rhombohedral PdCoO₂ (0001)/tetragonal LuPO₄ (110) contact by r2SCAN+rVV10 with HSE06 band edges (remark: this method failed a lab check: a barrier's change between two metals on one substrate) → electron Schottky barrier 4.21 eV, hole Schottky barrier 4.08 eV
F in an interstitial site at the interface between NiGe(101) and the Ge(111) substrate, 1.79·10¹⁴ at./cm² by r²SCAN (remark: another sort of site lies lower; the Fermi level reaches a band edge; an idealized interface; this method failed its lab check) → electron Schottky barrier height shift, doped minus undoped 0.12 eV